DFT results

crystal; system; method; remark; result
the reaction Mo(CH2CHCH2)Cp(CO)2* → MoCp(CO)2* + CH2CHCH2* on Mo(110) precovered with 11.4 O per nm²; 1.75 nm² cell; harmonic transition-state theory on r2SCAN+rVV10//rev-vdW-DF2; "the same calculation in rev-vdW-DF2 missed its lab check on clean surfaces' barriers; the layer rearranges into a higher form than its reference, and a lower one may exist; the layer has a lower arrangement that the search missed; may be too fast, as any rise to the separated fragments isn't counted"; "log10 of the forward rate constant in s⁻¹ at 200 °C 8.1; log10 of the forward rate constant in s⁻¹ at 300 °C 8.8; log10 of the forward rate constant in s⁻¹ at 400 °C 9.3"
the reaction COOH* → CO2* + H* on Rh(211) precovered with 5.6 CO per nm²; 1.07 nm² cell; harmonic transition-state theory on r2SCAN+rVV10//rev-vdW-DF2; "the same calculation in rev-vdW-DF2 missed its lab check on clean surfaces' barriers; the barrier may be too high, as the path starts above the reactants' lowest state; the slab's lower magnetic state isn't used"; "log10 of the forward rate constant in s⁻¹ at 200 °C 4.7; log10 of the forward rate constant in s⁻¹ at 300 °C 6.2; log10 of the forward rate constant in s⁻¹ at 400 °C 7.2; log10 of the reverse reaction rate per site in s⁻¹ at unit coverages and 300 °C 4.1"
decomposition of Al(CH3)2Cl* to Al(CH3)Cl* + CH3* on PF3-covered Al/Co-terminated CoAl(110) at 3.3 PF3/nm²; 0.91 nm² cell; harmonic transition-state theory on optB88-vdW//rev-vdW-DF2; "the same calculation in rev-vdW-DF2 missed its lab check on clean surfaces' barriers; an adsorbate has partly split; may be too fast, as any rise to the separated fragments isn't counted"; "log10 of the forward rate constant in s⁻¹ at 200 °C 10.3; log10 of the forward rate constant in s⁻¹ at 300 °C 10.6; log10 of the forward rate constant in s⁻¹ at 400 °C 10.8"
reaction Ta((CH3)3CN)(N(CH3)2)(NH)* + H* → Ta((CH3)3CN)(NH)* + HN(CH3)2* on N-terminated ε-TaN(10-11); -; harmonic transition-state theory on RPBE//rev-vdW-DF2; "the saddle is only one stage's, and another may be higher; DFT didn't follow the whole path"; "200 °C forward rate constant per site at unit coverages, log10(k/s⁻¹) -13.4; 300 °C forward rate constant per site at unit coverages, log10(k/s⁻¹) -8.7; 400 °C forward rate constant per site at unit coverages, log10(k/s⁻¹) -5.4; log10 of the reverse reaction rate per site in s⁻¹ at unit coverages and 300 °C 2.9"